At the PET-OMat-S (machine-learned potential) level, the Rh₂ZnB(1 1 0) surface [Cmcm, no. 63] (film thickness 8.4 Å) shows a surface energy of 1.8 J/m2.

According to BLYP+D3, the LiLa₂O₃H(0 1 0) surface [Immm, no. 71] (film thickness 7.5 Å) (remark: doubtful: it includes the strain energy of another functional's geometry) has a surface energy of 1.5 J/m2.